DFT results

According to PBEsol, Zr diffusion along the Σ7 (21-30)[0001] symmetric tilt grain boundary in hcp Ru (remark: the same calculation in r2SCAN missed its lab check) has a migration barrier of the pair of substitutional Zr and a vacancy on Ru sites (along [0001]) of 2.93 eV, a migration barrier of the pair of substitutional Zr and a vacancy on Ru sites (along [4-510]) of 4.11 eV and a migration barrier of the Zr interstitial or interstitialcy (along [4-510]) of 5.51 eV.